Calculated properties

## NiAl2GeO6 in R3, rhombohedral, (0001) surface plane
r²SCAN results
E_surf: 1.77 J/m^2

## FePtSi in Pnma, orthorhombic, (100) surface plane
r²SCAN results
E_surf: 1.57 J/m^2

## Ca2MnNbO6 in P1, triclinic, (011) surface plane
r²SCAN results
E_surf: 1.18 J/m^2

## Ba2(SO5)(SO3) in Pm, monoclinic, (111) surface plane
r²SCAN results
remark: perhaps lowered by a distortion
E_surf: 0.30 J/m^2

## YVO4 in P21/c, (010) surface
r²SCAN results
E_surf: 0.56 J/m^2

## zinc-blende cobalt mononitride, (110) surface plane
r²SCAN results
E_surf: 1.50 J/m^2

## Ba(IO3)2 in P-3, (0001) surface
r²SCAN results
E_surf: 0.27 J/m^2

## Gd2Ni2O5 in P4/mmm, tetragonal, (102) surface plane
r2SCAN+U results
E_surf: 0.54 J/m^2